Calculated properties

When an O atom (of a hydroxyl; neighbours Ga at 1.85 Å (which has 4 O), Zn at 2.00 Å (4 O); H at 0.974 Å; 0.97 Å from the defect) at interstitial H (charge +1; as a hydroxyl; nearest metals Ga at 2.4 Å, Zn at 2.5 Å, Ga at 3.2 Å, Ga at 3.3 Å and In at 3.4 Å) in InGaZnO4 (amorphous, quench rate = 270 K/ps) is calculated with LAK on r2SCAN geometries (remark: such values missed their lab check; a learned potential made the glass), the quadrupole coupling C_Q of ¹⁷O is -6.53 MHz and the field-gradient asymmetry η is 0.49.

When SiH3N(CH3)2* → N(CH3)2* + SiH3* on Ni-precovered, Si-terminated NiSi2(111) (15.6 Ni/nm²) (A = 1.15 nm²) is calculated with harmonic transition-state theory on RPBE//rev-vdW-DF2 (remark: may be too fast, as any rise to the separated fragments isn't counted), the log10 of the forward rate constant in s⁻¹ (200 °C) is 1.6, the log10 of the forward rate constant in s⁻¹ (300 °C) is 3.6, the log10 of the forward rate constant in s⁻¹ (400 °C) is 5.0 and the log10 of the reaction probability per collision from the gas (300 °C) is -6.3.